Crystal & Space group & Case & Method & Remark & Result \\
\hline
Ca-Zr co-doped wurtzite AlN with 16.7% Ca and 16.7% Zr on the cation sites & - & film orientation (0001), 0% biaxial strain, Al$_{32}$Ca$_{8}$Zr$_{8}$N$_{48}$ simulation cell, one quasi-random structure & DFT-r2SCAN & not checked against measurements & static permittivity perpendicular to c (at fixed strain) 10.25; static permittivity along c (at fixed strain) 13.72 \\
amorphous oxide with a metal composition of In:Ga:Zn = 2:1:2 & - & O atom (bonded to 1 In and 2 Zn; 3.73 Å from the defect) at an O vacancy holding one H (charge -1; as H on metal; the missing O was bonded to 1 In, 1 Ga and 1 Zn; nearest metals Ga at 1.8 Å, Zn at 2.0 Å, In at 2.5 Å, Zn at 3.0 Å and Zn at 3.3 Å) & DFT-r2SCAN & such values missed their lab check; a learned potential made the glass; it may ionize in a larger cell; metals trap two of the electrons, and in HSE06 such forms are almost never as stable as charge +1; includes a lasting rearrangement of the glass & quadrupole coupling C_Q of ¹⁷O 4.24 MHz; field-gradient asymmetry η 0.66 \\
bare Ru(0001) & - & butylphosphonic acid adsorbed, 1.01 nm² cell & transition-state theory on rev-vdW-DF2//r2SCAN+rVV10 & this method missed its lab check on desorption & Arrhenius activation energy of molecular desorption (250 °C) 1.44 eV; log10 of the rate constant of molecular desorption in s⁻¹ (150 °C) 1.8; log10 of the rate constant of molecular desorption in s⁻¹ (250 °C) 5.1; log10 of the rate constant of molecular desorption in s⁻¹ (350 °C) 7.3; log10 of the rate constant of molecular desorption in s⁻¹ (450 °C) 8.9 \\
gas-phase dissociation GaCl(NEt2)⁻ → GaCl + NEt2⁻ & - & - & ωB97M-V//ωB97X-D3(BJ) & not checked against measurements & dissociation energy at 0 K 2.46 eV \\
the gas-phase dissociative electron attachment e⁻ + Mn(allyl)2 → Mn(allyl) + allyl⁻ & - & - & B2GP-PLYP-D3(BJ)//ωB97X-D3(BJ) & not checked against measurements; a ground state's spin is unsure; spin-contaminated & thermochemical threshold energy at 0 K 1.73 eV \\
the gas-phase dissociative ionization e⁻ + SiH3CH2SiH2Me → SiH3CHSiH2CH3 + H⁺ + 2 e⁻ & - & parent molecule: 1,3-disilabutane & B2GP-PLYP-D3(BJ)//ωB97X-D3(BJ) & not checked against measurements & thermochemical threshold energy at 0 K 17.69 eV \\
the gas-phase reaction Sn(OEt)2 → SnH(OEt) + MeCHO & - & - & ωB97M(2)//PBE0-D3(BJ) & not checked against measurements & reaction enthalpy at 298 K 154.6 kJ/mol \\
TiN(001)/a-HfO$_{2}$/TiN(001) stack with an interstitial H & - & interface 1, 3.2 Å on the electrode side, density per area 8.6×10¹³ cm⁻² & LAK & one site in one model; not checked against measurements & formation energy at the electrode's Fermi level (against H2 molecules) 2.44 eV \\
wurtzite ZnO with Mg on 50% of the cation sites & - & stress-free, one quasi-random Zn24Mg24O48 cell, single domain & DFT-PBEsol & the same calculation in r2SCAN+rVV10 missed its lab check & piezoelectric constant d33 17.3 pm/V; piezoelectric constant d31 -7.7 pm/V; piezoelectric constant d15 -10.4 pm/V; piezoelectric constant d33,f of a clamped film (along c) 8.50 pm/V \\
baddeleyite-type hafnium(IV) oxide & - & hydrogen interstitial (H$_\text{i}$), q = -1, w/o free-carrier scattering, directional avg. & r2SCAN + T-matrix and Boltzmann transport & this method missed its lab check on dopants that give free carriers; the defect's scattering is probably a little low; the host's anharmonic force constants fit less well than usual & lattice thermal conductivity at 300 K (1e17 defects/cm³) 13.0 W/(m K); lattice thermal conductivity at 300 K (1e18 defects/cm³) 13.0 W/(m K); lattice thermal conductivity at 300 K (1e19 defects/cm³) 12.8 W/(m K); lattice thermal conductivity at 300 K (1e20 defects/cm³) 11.5 W/(m K); lattice thermal conductivity at 300 K (1e21 defects/cm³) 7.13 W/(m K) \\
vacancy-compensated In-doped Hf$_{0.5}$Zr$_{0.5}$O$_{2}$ (monoclinic, P21/c) with 18.8% In on cation sites and 4.69% vacancies on O sites & - & unstressed, disorder represented by a single Hf$_{13}$Zr$_{13}$In$_{6}$O$_{61}$ quasirandom cell & r2SCAN+rVV10 & not checked against measurements & shortest edge of the pseudocubic cell 5.161 Å; middle edge of the pseudocubic cell 5.182 Å; longest edge of the pseudocubic cell 5.307 Å \\
the transition state of the gas-phase oxidative addition WCp2 + CH4 → WH(CH3)Cp2 & - & singlet path, step 2 of 2 & ωB97X-D3(BJ) & - & magnitude of the imaginary frequency 597 cm-1; total Hirshfeld charge on the first reactant's atoms 0.00 e \\
trigonal lithium metaniobate & - & arsenic at the lithium position (As$_\text{Li}$) & r2SCAN with HSE06 band edges & a further charge may be stable & highest stable charge 4 e; lowest stable charge 2 e \\
SiMe2(NMe2)2 adsorbed on a free monolayer of h-BN & - & undissociated, 0.74 molecules/nm² & r2SCAN+rVV10 & - & deformation energy of the surface 0.01 eV; deformation energy of the adsorbate 0.05 eV; interaction energy of the deformed adsorbate and surface -0.55 eV; nonlocal dispersion term of the adsorption energy -0.38 eV \\
CuAl & C2/m & Al vacancy, cell with β = 125° & RPBE & the same calculation in r2SCAN missed its lab check on diffusion in compounds; its lowest form is Cu vacancy plus Cu on Al's site & effective formation energy (stoichiometric crystal at 300 °C) 0.68 eV \\
rutile TiO2 & P42/mnm & interstitial Mn, in the growth that favours it most, with chemical potentials relative to the elements of -0.65 eV for Mn & r2SCAN with HSE06 band edges & a lower state may be missing; not checked against measurements & formation energy with Fermi level in mid gap -2.86 eV \\
uncovered Mo(110) surface & - & reaction AlCl3 → AlCl2* + Cl* (dissociative adsorption), periodic surface cell, 1.12 nm² & r2SCAN+rVV10 & - & zero-point correction to the adsorption energy before reaction 0.01 eV \\
initially bare α-Al2O3(0001), after adsorbing 15.3 HF per nm² & - & removal of one surface atom as H2O(g), 1.37 nm² cell & r2SCAN+rVV10 & not checked against measurements; a rebuilt layer, which a real surface needn't reach; an upper bound & removal energy (at the easiest site found, with any ligands taken from the surface) 2.76 eV \\
dissociative electron attachment to gas-phase TaCl$_{3}$(NH$_{2}$) yielding Cl⁻ and TaCl$_{2}$(NH$_{2}$) & - & - & ωB97M-V//ωB97X-D3(BJ) & not checked against measurements; a ground state's spin is unsure; spin-contaminated & thermochemical threshold energy at 0 K 0.82 eV \\
AlCl3 on hydroxylated β-phase Ga2O3(010), 5.8 terminal and 5.8 bridging OH per nm² & - & molecular adsorption, coverage 0.73 nm⁻² & RPA@PBEsol//r2SCAN+rVV10 & not checked against measurements; counts from the monomer, though the vapour can be largely dimers; at best metastable, as a reacted form is lower in r2SCAN+rVV10 & adsorption energy (negative if bound) -2.14 eV \\
gallium monoarsenide & - & phosphorus at the gallium position (P$_\text{Ga}$), net magnetization 0 μB (q = +2), 1 μB (q = +1) & DD-r2SCAN & - & transition level above valence band (+2/+1) 0.65 eV; transition level below conduction band (+2/+1) 0.70 eV \\
SiH$_{2}$F$_{2}$* → SiH$_{2}$F* + F* on the Mo/Si-terminated (110) surface of tetragonal MoSi$_{2}$ & - & - & RPBE//rev-vdW-DF2 & it probably has a faster way to split & activation barrier from the adsorbed reactant 0.81 eV; energy of the transition state relative to the gas-phase reactant 0.25 eV \\
self-trapped-hole peroxide state (q = +2) in a-In-Ga-Zn-O with In:Ga:Zn = 2:3:1 & - & localized within a few Å of an O site at the valence band maximum, originally coordinated by Ga, Zn and In at 1.86, 1.88 and 2.06 Å, respectively & HSE06 (relaxed in HSE06) & a learned potential made the glass; not checked against measurements, and a related check on crystals missed; one site in one model; includes a lasting rearrangement of the glass; a lower form of another sort isn't counted & effective correlation energy U -0.41 eV \\
AlH(CH$_{3}$)$_{2}$Cl on the Al/Co-terminated (110) surface of CoAl & - & - & rev-vdW-DF2 & some starts fell apart, so it may be short-lived & Al-H bond length within the adsorbate 1.97 Å \\